First-principles data

Nb₂HfGe (Cmcm); PBEsol; θ_D from the mean sound velocity 320.6 K
Cd3HgSe4 (Amm2); r²SCAN; θ_D from the mean sound velocity 170.3 K
PtLaGe₂ (Cmcm); r²SCAN; θ_D from the mean sound velocity 269.9 K
Lu₃Li₃Se₅S (Cm); HSE06; θ_D from the mean sound velocity 255.9 K
Cd4Al3GaAs4S4 (R3m); PBEsol; θ_D from the mean sound velocity 291.0 K
In3Al2N3P2 (Cm); PBEsol; θ_D from the mean sound velocity 411.4 K
AlZnAsSe (R3m); PBEsol; θ_D from the mean sound velocity 322.9 K
Sn₂SiGeO₈ (C2); PBEsol; θ_D from the mean sound velocity 226.1 K
Ag₃Ni₄Co₅ (Cm); EAM (force field); θ_D from the mean sound velocity 288.6 K
PtBa₂As₂ (C2/m); PBEsol; θ_D from the mean sound velocity 204.3 K
CaSnTeO6 (P312); PBEsol; θ_D from the mean sound velocity 434.7 K
AuCa₂Sr (P4mm); PBEsol; θ_D from the mean sound velocity 173.0 K
MoSc₅N₆ (C2/m); PBEsol; θ_D from the mean sound velocity 856.8 K
La₅As₄Sb (C2/m); MACE-MPA-0 (machine-learned potential); θ_D from the mean sound velocity 269.6 K
ZrTiCoGe (Pmc21); PET-OMat-S (machine-learned potential); θ_D from the mean sound velocity 385.6 K
Ba2SrAl2SnO9 (P-3m1); MACE-MPA-0 (machine-learned potential); θ_D from the mean sound velocity 496.6 K
TaMo5 (C2/m); PBEsol; θ_D from the mean sound velocity 432.7 K
Ni₂W (P6/mmm); AM05; θ_D from the mean sound velocity 415.2 K
CoMgNa₂F₆ (R3); PBEsol; θ_D from the mean sound velocity 445.2 K
TaZr₂Ge₂ (P4/mbm); PBEsol; θ_D from the mean sound velocity 412.4 K
AgPS (Pnma); PBEsol; θ_D from the mean sound velocity 260.2 K
Co₂Pt₅Fe₃ (P2/m); EAM (force field); θ_D from the mean sound velocity 276.9 K
LuYSi₂ (Pm); PET-MAD-S 1.6 (machine-learned potential); θ_D from the mean sound velocity 366.4 K
In₂Ni₂Ca (P1̄); PBEsol; θ_D from the mean sound velocity 250.3 K